DFT results

crystal	space group	case	theory	remark	minimum distance from K to its nearest neighbors [Å]	longest center-to-vertex distance in the K coordination polyhedron [Å]
monoclinic Ti4K2O9	C2/m, no. 12	-	HSE06	-	2.690	3.520
K2Li2SrP2	R-3m	-3% biaxial strain in the (0001) plane, other dimensions held	r2SCAN	doubtful: a control may not isolate what it is meant to, or may not be quite as described	3.209	3.225